Computed values

When AgV4O10 [P1] is calculated with r2SCAN+U shifted to the HSE06 gap, the calculated energy difference ΔE (absorption onset minus band gap) is 0.09 eV, the optical absorption edge at 10 μm⁻¹ (direct transitions only) is 1.71 eV, the direct-transition absorption coefficient α(589 nm) is 4.4 per μm and the η_max of an ideal 0.5 μm thick solar cell (direct transitions only) is 25.2 %.

When LaHg2Cd [Fm-3m] is calculated with r²SCAN, the Bader partial charge averaged over La sites is 1.51 e, the Bader partial charge averaged over Hg sites is -0.77 e and the Bader partial charge averaged over Cd sites is 0.02 e.

We ran HSE on LaCmPo6 [Amm2] and found that its calculated bandgap energy is 0.00 eV.

We ran r²SCAN on RhF4 [Fdd2] and found that its hole effective mass along [100] is 5.9 m_e, its hole effective mass along b is 7.9 m_e and its hole effective mass along c is 18 m_e.

We ran r²SCAN on Ca4Hg3Sb [I4/mmm] and found that its volume-normalized absorption cross section of a small nanosphere in water (400–700 nm) is 27 μm²/μm³ and its volume-normalized absorption cross section of a small nanosphere in water (700–1350 nm) is 5.9 μm²/μm³.

We ran r2SCAN+rVV10 shifted to the HSE06 gap on RbFe2Te3 [Cmcm] and found that its refractive index extrapolated to infinite wavelength is 2.95, its high-frequency dielectric constant is 8.71, its refractive index n (λ = 589 nm) is 3.58, its long-wavelength birefringence is 0.294, its birefringence Δn at 589 nm is 0.460 and its optical absorption edge at 1 μm⁻¹ (direct transitions only) is 1.51 eV.

We ran r2SCAN+rVV10 on SmTbNBr3 [C2/m] and found that its cell volume per atom is 26.1 Å³ per atom.

We ran r²SCAN on Ba2Au3Zn5 [Ibam] and found that its occupation n_5p per Ba atom is 6.0, its occupied Ba 5p band center relative to the Fermi level is -13.75 eV, its occupation n_5d per Au atom is 9.8, its occupied Au 5d band center relative to the Fermi level is -4.77 eV, its occupation n_3d per Zn atom is 10 and its occupied Zn 3d band center relative to the Fermi level is -7.48 eV.